Calculated properties

RPBE on rescaled r²SCAN geometries (VASP) predicts that Sc substituting for Au at an intrinsic stacking fault (ISF) on (111) in gold (Fm-3m) (remark: not checked against measurements) has an E_seg at the site nearest the fault plane, negative for binding of 0.015 eV and an E_seg at the most stable site near the fault, negative for binding of -0.006 eV.

r²SCAN gives Cd substituting for Pt at an intrinsic stacking fault (ISF) on (111) in platinum (Fm-3m) (remark: not checked against measurements) an E_seg at the site nearest the fault plane, negative for binding of -0.110 eV.

r²SCAN+rVV10 on rescaled rev-vdW-DF2 geometries gives a substitutional I atom in the top layer of Ti(0001) (optimized geometry has I off its nominal site) (remark: the same calculation in rev-vdW-DF2 missed its lab check on pure metals; magnetic, but relaxed without spin; metastable, as a structure with a displaced host atom lies lower; reference state: magnetic, but relaxed without spin) an energy of segregation from the corresponding site 4.5 Å deep to this site (negative if favorable) of -2.87 eV.

r²SCAN gives Sc_Zn at the (11-20) prismatic stacking fault in zinc monoxide (P63mc) (R = 1/2[1-101], q = +1) (remark: not checked against measurements) an E_seg at the site nearest the fault plane, negative for binding of 0.007 eV and an E_seg at the most stable site near the fault, negative for binding of -0.052 eV.

PBEsol on rescaled r²SCAN geometries (VASP) predicts that Te on P's site at the coherent twin boundary on (111) in BP (F-43m) (a rotation twin, charge +1) (remark: not checked against measurements; uncertain by about 0.005 eV from the potential step across the fault) has a dopant segregation energy at the site closest to the fault plane, taken from the side of the polar fault with the lower dopant energy, negative values meaning segregation is favored of -0.050 eV.

r²SCAN predicts that selenium on a molybdenum site at a coherent twin boundary (CTB) on (112) in molybdenum (Im-3m) (remark: not checked against measurements) has an E_seg at the site nearest the fault plane, negative for binding of -0.276 eV and an E_seg at the most stable site near the fault, negative for binding of -0.525 eV.

RPBE on r²SCAN geometries gives Ga substituting for Ir at an intrinsic stacking fault (ISF) on (111) in iridium (Fm-3m) (remark: not checked against measurements) an E_seg at the site nearest the fault plane, negative for binding of -0.264 eV.

PBEsol on r²SCAN geometries gives V substituting for Ru at an intrinsic stacking fault (ISF) on (111) in elemental ruthenium (Fm-3m) (remark: not checked against measurements) an E_seg at the site nearest the fault plane, negative for binding of -0.048 eV.

HSE06 on r²SCAN geometries (VASP) predicts that In substituting for Si at an extrinsic stacking fault (ESF) on (111) in elemental silicon (Fd-3m) (defect charge 0, associated charge carrier included, high-doping limit) (remark: not checked against measurements; the cell has little or no gap) has an E_seg at the site nearest the fault plane, negative for binding of -0.094 eV and an E_seg at the most stable site near the fault, negative for binding of -0.125 eV.

RPBE on rescaled rev-vdW-DF2 geometries gives the CoSi(100) slab with one W atom substituted at the Co site 0.9 Å below its Co/Si-terminated surface (remark: the same calculation in rev-vdW-DF2 missed its lab check on pure metals) an energy of segregation from the corresponding site 4.3 Å deep to this site (negative if favorable) of -0.80 eV.

PBEsol on r²SCAN geometries gives substitutional Co on the Al sublattice at an anti-phase boundary on (110) in ruthenium monoaluminide (Pm-3m) (R = 1/2[1-11], after in-plane sliding away from the ideal structure) (remark: not checked against measurements; this method finds another magnetic state) an E_seg at the site nearest the fault plane, negative for binding of -0.263 eV.

r²SCAN+rVV10 on rescaled rev-vdW-DF2 geometries predicts that S in place of one Si atom 2.7 Å below the Si-terminated IrSi(011) surface (axes b < a < c) (remark: the same calculation in rev-vdW-DF2 missed its lab check on pure metals; reference state: a whole plane shifted sideways, so it may depend on the slab's size) has an energy of segregation from the corresponding site 4.5 Å deep to this site (negative if favorable) of 0.47 eV.

HSE06 on r²SCAN geometries gives Na on Cd's site at the coherent twin boundary on (111) in CdTe (F-43m) (a rotation twin, charge -1) (remark: not checked against measurements) a dopant segregation energy at the site closest to the fault plane, taken from the side of the polar fault with the lower dopant energy, negative values meaning segregation is favored of -0.009 eV.

r²SCAN predicts that Ru substituting for Ag at an intrinsic stacking fault (ISF) on (111) in metallic silver (Fm-3m) (remark: not checked against measurements) has an E_seg at the site nearest the fault plane, negative for binding of 0.111 eV and an E_seg at the most stable site near the fault, negative for binding of 0.001 eV.

r²SCAN (VASP) predicts that substitutional N on the C site at the (4,1) stacking fault on the (0001) plane in carborundum (P63mc) (4H polytype, Zhdanov symbol read towards the Si-terminated face, charge state q = +1) (remark: not checked against measurements; uncertain by about 0.005 eV from the potential step across the fault) has a segregation energy (on the site nearest the fault plane, negative if bound, from the bulk's hexagonal site, from the side of the polar fault on which the guest's energy is lower) of 0.093 eV and a segregation energy (on the lowest site near the fault, negative if bound, from the bulk's hexagonal site, from the side of the polar fault on which the guest's energy is lower) of 0.037 eV.

PBEsol on r²SCAN geometries gives Ca substituting for Cu at an extrinsic stacking fault (ESF) on (111) in copper (Fm-3m) (remark: not checked against measurements) an E_seg at the site nearest the fault plane, negative for binding of -0.060 eV.

HSE06 on r²SCAN geometries gives Ge substituting for Ga at the I1 intrinsic stacking fault on (0001) in gallium mononitride (P63mc) (charge state +1) (remark: not checked against measurements) a dopant segregation energy at the site closest to the fault plane, taken from the side of the polar fault with the lower dopant energy, negative values meaning segregation is favored of 0.009 eV and a dopant segregation energy at the most favorable site near the fault, taken from the side of the polar fault with the lower dopant energy, negative values meaning segregation is favored of -0.004 eV.

PBEsol on r²SCAN geometries gives Ga substituting for B at an intrinsic stacking fault (ISF) on (111) in boron nitride (F-43m) (charge state 0) (remark: not checked against measurements) an E_seg at the site nearest the fault plane, negative for binding of -0.291 eV.

PBEsol on rescaled r²SCAN geometries (VASP) gives Ag in an interstitial site at the intrinsic (111) stacking fault in germanium (Fd-3m) (charge state +1) (remark: not checked against measurements) a segregation energy at the lowest-energy site in the fault (negative = bound) of -0.194 eV.

HSE06 on r²SCAN geometries gives substitutional Fe on the Ga sublattice at an anti-phase boundary on (110) in gallium monoarsenide (F-43m) (laterally displaced from the ideal structure, net charge 0 e (e > 0)) (remark: not checked against measurements; an electronic state is unsure; a structure wasn't relaxed in its final electronic state) an E_seg at the site nearest the fault plane, negative for binding of 0.028 eV and an E_seg at the most stable site near the fault, negative for binding of -0.062 eV.

BEEF-vdW on rescaled rev-vdW-DF2 geometries predicts that the As_Nb defect 0.7 Å beneath the Si-terminated (10-12) surface of NbSi2 (optimized geometry has As off its nominal site) (remark: the same calculation in rev-vdW-DF2 missed its lab check on pure metals; reference state: metastable, as a structure with a displaced host atom lies lower) has an energy of segregation from the corresponding site 4.1 Å deep to this site (negative if favorable) of -2.86 eV.

r²SCAN gives Mn on In's site at the I1 stacking fault on (0001) in InN (P63mc) (charge -1) (remark: not checked against measurements; the charge may not stay on the guest) a dopant segregation energy at the site closest to the fault plane, taken from the side of the polar fault with the lower dopant energy, negative values meaning segregation is favored of 0.076 eV and a dopant segregation energy at the most favorable site near the fault, taken from the side of the polar fault with the lower dopant energy, negative values meaning segregation is favored of -0.004 eV.

RPBE on rescaled r²SCAN geometries (VASP) gives substitutional W on the Al sublattice at an anti-phase boundary on (111) in scandium trialuminide (Pm-3m) (one half-crystal displaced by 1/2[1-10] relative to the other) (remark: not checked against measurements) an E_seg at the site nearest the fault plane, negative for binding of -0.016 eV and an E_seg at the most stable site near the fault, negative for binding of -0.830 eV.

r²SCAN predicts that zirconium on an indium site at a coherent twin boundary (CTB) on (111) in indium monoarsenide (F-43m) (rotational twin, charge state +1) (remark: not checked against measurements) has a dopant segregation energy at the site closest to the fault plane, taken from the side of the polar fault with the lower dopant energy, negative values meaning segregation is favored of -0.061 eV.